Simulation summary

[HSE06] Sn2Zn7Mg2TeO16 (C2, #5): formation energy = -1.69 eV/atom
[r2SCAN] Ni3Sr4O10 (P21/c, #14): density = 5.48 g/cm³, energy above competing phases = 23 meV/atom, cohesive energy = 4.96 eV/atom
[r2SCAN+rVV10] Ge15P8Te3Se (Pm-3n, #223), face: (1 0 0) (remark: with most of the surface rearranged): mean surface energy of the equilibrium shape = 0.58 J/m², share of the equilibrium shape on its main form of face = 89 %, flatness of the equilibrium shape = 1, elongation of the equilibrium shape = 1, sphericity of the equilibrium shape = 0.96, formation energy of a 5 nm particle = 0.075 eV per atom
[r2SCAN] half-Heusler SnIrNb, no spin: density = 11.24 g/cm³, cohesive energy = 6.26 eV/atom
[r2SCAN] Si3O3N2(111) (Cmc21, #36): surface energy = 2.27 J/m2
[r2SCAN] Ti9S10 (Cm): formation energy = -1.60 eV/atom
[r2SCAN] CoHfGe (Pnma, #62): bulk modulus = 164 GPa
[HSE06] MgAg2GeS4 (I-42m, #121): computed least direct gap = 2.00 eV
[r2SCAN with independent particles and HSE06's gap, at long wavelengths] tricalcium tungstate (R3, #146), gap: HSE06, wavelength: 589, thickness: 500: long-wave refractive index by independent particles = 1.97, long-wave birefringence by independent particles = 0.021
[the study of doping limits (r2SCAN+rVV10, against HSE06's band edges)] CaTl4Te3 (I4/mcm, #140): p-type doping limit above the valence-band top = -0.76 eV, n-type doping limit below the conduction-band bottom = 0.55 eV
[HSE06] Ga4BN5 (P-4m2, #115): computed band gap = 3.32 eV
[r2SCAN] Fe3Co4Si (Im-3m), (211) surface: work function = 4.34 eV